DFT results

| compound | space group | system | method | remark | result |
|---|---|---|---|---|---|
| BiBO$_{3}$(001) surface | P2$_{1}$/c | 7.9-Å-thick slab | sX-LDA | - | electron affinity (EA) 2.43 eV |
| ordered W$_{0.4}$Mo$_{0.6}$N | P$\bar{6}$m2 | P dopant on a N site (site 1 of 3), P doping level: 6.67% | DFT-HSE06 | - | density of electronic states g(E) within roughly 0.4 eV on either side of the Fermi level 0.338 states/eV per atom |
| BaTiO3 | Amm2 | Cd substituting for Ti, 1 in 8 | SCAN+rVV10 | doubtful: it includes the strain energy of another functional's geometry | substitution energy 10.04 eV |
| CaZnPH | R$\bar{3}$m | neutral H vacancy, cell size N$_{atoms}$ = 32 | vdW-DF-cx | doubtful: a missing or small moment may come from starting with too little spin, or none | total magnetization of the cell 0.000 Bohr magnetons; highest spin moment of any atom 0.000 Bohr magnetons |
| Sc9Bi3CN2 | P-3m1 | - | DFT-r2SCAN | - | density of electronic states g(E) within roughly 0.4 eV on either side of the Fermi level 0.775 states/eV per atom; enthalpy of mixing ΔH$_{mix}$ from the Pm$\bar{3}$m end members Sc$_{3}$BiN and Sc$_{3}$BiC -2.341 meV atom⁻¹ |
| Ni6In2SnSb | Pmm2 | neutral Ni vacancy (next to 2 In, 6 Ni, 2 Sb and 1 Sn), 30-atom cell, from the pure elements | DFT (LDA) | doubtful: it includes the strain energy of another functional's geometry | ΔE$_{f}$ -0.16 eV |
| ordered Hf$_{0.4}$Zr$_{0.6}$Se$_{2}$ | C2/m | freestanding sheet, 1 ML | rVV10 | - | ionization energy 5.70 eV |
| Pt$_{4}$AgZn$_{5}$ | P4/mmm | neutral Pt vacancy (site 2 of 2), cell size N$_{atoms}$ = 40 | DFT-r2SCAN | - | average outward displacement of the defect's nearest neighbors -0.032 Å; greatest distance moved by any host atom 0.095 Å |